First-principles data

amorphous HfO2 with 6.7 OH/nm², reaction [C4H4N]* + Hf(NMe2)4 → NMe2* + [C4H4N]Hf(NMe2)3 (Hf(NMe2)4 = tetrakis(dimethylamido)hafnium) at a full inhibitor layer of pyrrole (bound by pyrrole + OH* → C4H4N* + H2O; 3.3 per nm²), 1.19 nm² supercell, gas pressure 10 Pa | transition-state theory on optB88-vdW//r²SCAN+rVV10 (remark: not checked against measurements; from a constrained structure, not a true saddle; one patch of a glass that a learned potential made; the constraint may raise the top; with estimated vibrations) | common logarithm of the forward reaction rate coefficient (per second, from the adsorbed state) at 250 °C: -7.0
methylated a-SiO2 (SiOCH model) with 2.8 Si-CH3 and 1.4 OH per nm², reaction O-[C3H9Si]* + Ru(dmpd)2 → O-Ru(dmpd)* + [C3H9Si]dmpd (Ru(dmpd)2 = bis(2,4-dimethylpentadienyl)ruthenium) at a full inhibitor layer of (dimethylamino)trimethylsilane (bound by SiMe3(NMe2) + H* → SiC3H9* + C2H7N; 0.7 per nm²), 1.45 nm² supercell, gas pressure 10 Pa | transition-state theory on ωB97M-V//r²SCAN+rVV10 (remark: not checked against measurements; from a constrained structure, not a true saddle; one patch of a glass that a learned potential made; the slab may have a lower form; with estimated vibrations) | common logarithm of the forward reaction rate coefficient (per second, from the adsorbed state) at 250 °C: -14.1
bare Ru(0001), reaction Hf(OtBu)4 → Hf(OtBu)3* + OtBu* (Hf(OtBu)4 = tetrakis(tert-butoxo)hafnium) at a full inhibitor layer of acetylacetone (enol) (bound by Hacac → C5H7O2* + ½ H2; 2.5 per nm²), less one molecule per cell,, 1.57 nm² cell, gas at 10 Pa | transition-state theory on optB88-vdW//r²SCAN+rVV10 (remark: not checked against measurements; from a constrained structure, not a true saddle; with estimated vibrations) | common logarithm of the forward reaction rate coefficient (per second, from the adsorbed state) at 250 °C: -1.0
amorphous Al2O3 with 7.2 OH/nm², reaction MoF6 → MoF5* + F* at a full inhibitor layer of ethanol (bound by EtOH + OH* → C2H5O* + H2O; 5.4 per nm²), less one molecule per cell,, 1.11 nm² supercell, gas pressure 10 Pa | transition-state theory on rev-vdW-DF2//r²SCAN+rVV10 (remark: not checked against measurements; one patch of a glass that a learned potential made; the slab has a lower form; with estimated vibrations) | common logarithm of the forward reaction rate coefficient (per second, from the adsorbed state) at 400 °C: 1.9
(0001) face of beta-Si3N4 with a mixed termination of 6.0 Cl and 6.0 NH per square nanometre, reaction aniline → NHPh* + H* (by N-H scission, opening one of the surface's Si-N bonds), 1.50 nm² supercell, gas pressure 10 Pa | transition-state theory on ωB97M-V//r²SCAN+rVV10 (remark: r2SCAN+rVV10 missed its lab check on sticking probabilities; a higher saddle may lie on the way; with estimated vibrations) | common logarithm of the forward reaction rate coefficient (per second, from the adsorbed state) at 250 °C: -16.1
clean (100) surface of TiN, reaction MoCl5 → MoCl4* + Cl* at a full inhibitor layer of butanal (bound by butanal → C4H7O* + ½ H2; 5.6 per nm²), less one molecule per cell,, 1.78 nm² supercell, gas pressure 10 Pa | transition-state theory on rev-vdW-DF2//r²SCAN+rVV10 (remark: not checked against measurements; from a constrained structure, not a true saddle; its electronic state is in doubt; the adsorbed precursor is ionized, so this holds only at about one per cell; with estimated vibrations) | common logarithm of the forward reaction rate coefficient (per second, from the adsorbed state) at 400 °C: 5.8
bare W(110), reaction [C8H20NSi]* + HfCl4 → Cl* + [C8H20NSi]HfCl3* at a full inhibitor layer of butyl(dimethylamino)dimethylsilane (bound by SiMe2(nBu)(NMe2) → SiC8H20N* + ½ H2; 2.0 per nm²), less one molecule per cell,, 1.48 nm² cell, gas at 10 Pa | transition-state theory on rev-vdW-DF2//r²SCAN+rVV10 (remark: not checked against measurements; from a constrained structure, not a true saddle; with estimated vibrations) | common logarithm of the forward reaction rate coefficient (per second, from the adsorbed state) at 250 °C: 1.4